Calculated properties

At the r2SCAN meta-GGA level, a two-dimensional crystal of Bi₂PbSe₄ shows an ionisation energy of 6.22 eV.
According to DFT-LDA, a two-dimensional crystal of MgO₂Sn (remark: doubtful) has an ionisation energy of 5.46 eV.
At the WC level, a two-dimensional crystal of Br₄HgPb (on the lattice of CdHgBr4) shows an ionisation energy of 6.60 eV.
At the GGA-PBEsol level, a two-dimensional crystal of Cl₃Y (+1.5% biaxial strain in its plane) shows an ionisation energy of 8.37 eV.
According to DFT-LDA, a two-dimensional crystal of BiScTe₃ (remark: doubtful) has an ionisation energy of 4.83 eV.
According to DFT-LDA, a two-dimensional crystal of MoTe₂ has an ionisation energy of 5.15 eV.
At the GGA-PBEsol level, a two-dimensional crystal of CdP₂S₆Zn shows an ionisation energy of 6.21 eV.
According to PBEsol+D3(BJ), a sheet of CuInS2 has an ionisation energy of 5.63 eV.
At the GGA-PBEsol level, a sheet of ZrSn2S6 (+0.5% biaxial strain in its plane) shows an ionisation energy of 6.69 eV.
According to GGA-PBEsol, a sheet of Sb2S3 (+4.8% uniaxial strain along a shortest lattice vector, other dimensions held) has an ionisation energy of 5.86 eV.
According to HSE06@PBE, a sheet of Zn2NBr (remark: doubtful) has an ionisation energy of 5.24 eV.
At the DFT-LDA level, a two-dimensional crystal of GeSe shows an ionisation energy of 4.45 eV.
At the GGA-PBE level, a two-dimensional crystal of CoNbS₄ (+1.5% uniaxial strain along a shortest lattice vector, other dimensions held) shows an ionisation energy of 5.29 eV.
According to revPBE+D3, a two-dimensional crystal of CaCdCl₄ (+1.5% uniaxial strain in its plane, at right angles to a shortest lattice vector) has an ionisation energy of 8.12 eV.
At the HSE06@PBE level, a sheet of WMoSe4 shows an ionisation energy of 5.35 eV.
At the GGA-PBE level, a sheet of MoSe2 shows an ionisation energy of 5.46 eV.
At the GGA-PBEsol level, a two-dimensional crystal of HfSSe shows an ionisation energy of 6.53 eV.
At the GGA-PBE level, a two-dimensional crystal of GeI₂LaSc (on the lattice of LaYGeI2) (remark: doubtful) shows an ionisation energy of 4.89 eV.
According to SCAN, a two-dimensional crystal of Se₂W has an ionisation energy of 5.30 eV.
At the r2SCAN meta-GGA level, a two-dimensional crystal of ordered WS₁.₅Se₀.₅ (remark: doubtful) shows an ionisation energy of 5.91 eV.
According to GGA-PBE, a two-dimensional crystal of HfS₈Sn₂Zr has an ionisation energy of 6.49 eV.
According to GGA-PBE, a sheet of GeYSbTe4 (remark: doubtful) has an ionisation energy of 5.99 eV.
According to GGA-PBE, a sheet of In4TeSeS2 (-1% uniaxial strain in its plane, at right angles to a shortest lattice vector) (remark: doubtful) has an ionisation energy of 5.95 eV.
According to HSE06@PBE, a two-dimensional crystal of Ge₂P₃Si (+1.5% biaxial strain in its plane) has an ionisation energy of 6.06 eV.
According to GGA-PBE, a two-dimensional crystal of S₂Ti (on the lattice of TiSe2) has an ionisation energy of 6.10 eV.
At the revPBE level, a two-dimensional crystal of ordered W₀.₅Mo₀.₅S₂ shows an ionisation energy of 5.74 eV.
At the GGA-PBE level, a two-dimensional crystal of CrGe₂MoTe₆ (+2% biaxial strain in its plane) shows an ionisation energy of 5.11 eV.
At the GGA-PBEsol level, a sheet of ZrSSe (on the lattice of PtSSe) shows an ionisation energy of 5.58 eV.
At the GGA-PBE level, a two-dimensional crystal of GeTe shows an ionisation energy of 4.01 eV.
At the HSE06 hybrid DFT level, a sheet of BiSb3Se2Te4 shows an ionisation energy of 5.43 eV.
At the GGA-PBEsol level, a two-dimensional crystal of ordered ZrSe₁.₅S₀.₅ (+3% biaxial strain in its plane) (remark: doubtful) shows an ionisation energy of 5.93 eV.
According to HSE06@PBE, a sheet of SnO (+1.5% uniaxial strain along a shortest lattice vector) has an ionisation energy of 6.12 eV.